Simulation summary

formula & symmetry & theory & formation enthalpy [eV/atom] \\
\hline
W3BP2 & Cmcm & PBE & -0.30 \\
RbMoO$_2$F$_3$ & Imma, #74 & r2SCAN+rVV10 & -2.71 \\